Computed values

NiPuBr6 (space group C2/m, #12) by r²SCAN+U+rVV10 => size of the spin moment per nickel atom with spin-orbit interaction included 1.63 μB, size of the spin moment per plutonium atom with spin-orbit interaction included 3.87 μB
Rb2UCl5 (space group Pnma, #62) by r²SCAN+U => size of the spin moment per uranium atom with spin-orbit interaction included 2.62 μB, total ms (with SOC) 2.90 μB per formula unit
CoPtZnGa (space group F-43m, #216) by DFT-r2SCAN => size of the spin moment per cobalt atom with spin-orbit interaction included 1.54 μB
K2Np3SnS8 (space group R3m, #160) by r²SCAN+rVV10 => size of the spin moment per neptunium atom with spin-orbit interaction included 2.74 μB
Li4CrTaO6 (space group C2, #5) by r²SCAN+U => size of the spin moment per chromium atom with spin-orbit interaction included 2.42 μB
Li2CaNpBr8 (space group P-1, #2) by r²SCAN+rVV10 => size of the spin moment per neptunium atom with spin-orbit interaction included 2.81 μB, total ms (with SOC) 2.88 μB per formula unit
Cs3NpSn2Te6 (space group C2/m, #12) by r²SCAN+rVV10 => size of the spin moment per neptunium atom with spin-orbit interaction included 3.11 μB
Fe3Pt4Ag (space group P4/mmm, #123) by DFT-r2SCAN => size of the spin moment per iron atom with spin-orbit interaction included 3.32 μB, total ms (with SOC) 10.99 μB per formula unit
Cu2NpI6 (space group C2/m, #12) by r²SCAN+rVV10 => size of the spin moment per copper atom with spin-orbit interaction included 0.10 μB, size of the spin moment per neptunium atom with spin-orbit interaction included 3.51 μB, total ms (with SOC) 3.21 μB per formula unit
Tl2RhF6 (space group P-3m1) by DFT-r2SCAN => size of the spin moment per rhodium atom with spin-orbit interaction included 0.49 μB
Fe3Pu(BO3)4 (space group C2, #5) by r²SCAN+U => size of the spin moment per iron atom with spin-orbit interaction included 4.01 μB, size of the spin moment per plutonium atom with spin-orbit interaction included 4.26 μB
Ti4Pd3Au2 (space group C2/m, #12) by DFT-r2SCAN => size of the spin moment per titanium atom with spin-orbit interaction included 0.70 μB
Hf4VIn3 (space group P4/mmm, #123) by DFT-r2SCAN => size of the spin moment per vanadium atom with spin-orbit interaction included 1.96 μB
La2HfCo9 (space group R-3m, #166) by DFT-r2SCAN => size of the spin moment per lanthanum atom with spin-orbit interaction included 0.27 μB, size of the spin moment per hafnium atom with spin-orbit interaction included 0.40 μB, total ms (with SOC) 11.57 μB per formula unit
ThCo2GeC (space group Cmcm, #63) by DFT-r2SCAN => size of the spin moment per cobalt atom with spin-orbit interaction included 0.82 μB
Hf2Zr3Sb3 (space group P63/mcm, #193) by DFT-r2SCAN => size of the spin moment per zirconium atom with spin-orbit interaction included 0.19 μB, total ms (with SOC) 1.01 μB per formula unit